Within AM05, VZrC2 (P-6m2) is found to have a volume per atom of 12.7 Å3/atom.
Within PBEsol, lithium antimonide (Fm-3m) (shear strain of +1.8% between the [001] and [110] directions) is found to have an orientationally averaged effective hole mass (harmonic average) of 0.272 m₀, a strain energy of 0.889 meV/atom and a shear stress component of 0.908 GPa.
ScGaAlN3 (P3m1) was studied in PBEsol, where its c13 equals 93.92 GPa, its c33 equals 505.0 GPa, its c44 equals 118.3 GPa, its ν (Hill average) equals 0.244, its longitudinal wave speed c_L in a polycrystal equals 8.946 km/s and its polycrystalline shear wave velocity equals 5.202 km/s.
Ca1 Sb2 Zn2 (P-3m1) (at 1.5 GPa) was studied in LDA, where its density of states within about 0.2 eV of the Fermi energy equals 0.047 states/eV per atom.